Calculated properties

Hg2GeS4 (I-4), (001) surface by r2SCAN+rVV10 => semilocal IP 6.13 eV, CBM depth below vacuum (semi-local functional) 4.74 eV
ThTa2O4N2 (C2/m), (20-1) surface by r2SCAN+rVV10 => semilocal IP 6.53 eV, CBM depth below vacuum (semi-local functional) 3.69 eV
sulvanite-type Cu3TaSe4 (P-43m), (110) surface by r2SCAN+rVV10 => semilocal IP 4.84 eV, CBM depth below vacuum (semi-local functional) 3.10 eV
tetragonal CuBe2GaTe4 (I-4, #82), (121) face by r2SCAN+rVV10 => semilocal IP 4.96 eV, CBM depth below vacuum (semi-local functional) 3.91 eV
tetragonal Zn4In3Al5Se16 (P-4, #81), (110) face by r2SCAN+rVV10 => semilocal IP 6.94 eV, CBM depth below vacuum (semi-local functional) 4.81 eV
tetragonal Li2W2O7 (lithium ditungstate) (I4/mmm, #139), (010) face by r2SCAN+rVV10 => semilocal IP 9.16 eV, CBM depth below vacuum (semi-local functional) 7.67 eV
BaAlO(BO3) (C2/c), (100) surface by r2SCAN => semilocal IP 6.08 eV, CBM depth below vacuum (semi-local functional) 0.75 eV
hexagonal TlAs4O6I (P6/mmm, #191), (0001) face by r2SCAN+rVV10 => semilocal IP 6.20 eV, CBM depth below vacuum (semi-local functional) 3.16 eV